| Formula | Space group | System | Functional | Result |
|---|---|---|---|---|
| KCo2P2 | I4/mmm | - | PBEsol+SOC | D(E) averaged from about 0.2 eV below to about 0.2 eV above EF 0.469 states/eV per atom |
| Al2CoY | Cmcm | lattice fixed to that of YCoIn2 | hybrid DFT (HSE06) | D(E) averaged from about 0.2 eV below to about 0.2 eV above EF 0.467 states/eV per atom |
| Al2CuPtRu2 | C2 | - | hybrid DFT (HSE06) | D(E) averaged from about 0.2 eV below to about 0.2 eV above EF 0.332 states/eV per atom |
| Al2NiPt3Y2 | P3m1 | - | DFT (LDA) | D(E) averaged from about 0.2 eV below to about 0.2 eV above EF 0.531 states/eV per atom |
| AlNi4CuP | P4/mmm | lattice fixed to that of PdNi4AlP | hybrid DFT (HSE06) | D(E) averaged from about 0.2 eV below to about 0.2 eV above EF 0.311 states/eV per atom |
| Zr3Sb | Pm-3m | lattice fixed to that of Ti3Sb | hybrid DFT (HSE06) | D(E) averaged from about 0.2 eV below to about 0.2 eV above EF 1.152 states/eV per atom; mean Fermi speed 3.612 10⁵ m/s |
| Sr2CaAu | Amm2 | - | LDA+SOC | D(E) averaged from about 0.2 eV below to about 0.2 eV above EF 0.704 states/eV per atom; mean Fermi speed 3.263 10⁵ m/s |
| AuGeAs2 | C2/m | at 20 gigapascals | DFT-PBEsol | D(E) averaged from about 0.2 eV below to about 0.2 eV above EF 0.377 states/eV per atom |
| IrCoW | Imm2 | - | optB88-vdW | D(E) averaged from about 0.2 eV below to about 0.2 eV above EF 1.101 states/eV per atom; mean Fermi speed 3.114 10⁵ m/s; spin polarization P close to the Fermi level -28.36 %; maximum site-projected spin moment 0.805 μB |
| CoTi2 | I4/mmm | - | DFT (r2SCAN) | D(E) averaged from about 0.2 eV below to about 0.2 eV above EF 0.772 states/eV per atom; mean Fermi speed 3.359 10⁵ m/s; spin polarization P close to the Fermi level 2.81 %; maximum site-projected spin moment 1.258 μB |
| Ti3MgN | Pm-3m | - | vdW-DF | D(E) averaged from about 0.2 eV below to about 0.2 eV above EF 0.683 states/eV per atom |
| V2TaC2 | R-3m | lattice fixed to that of HfV2C2 | r2SCAN-L | D(E) averaged from about 0.2 eV below to about 0.2 eV above EF 0.591 states/eV per atom |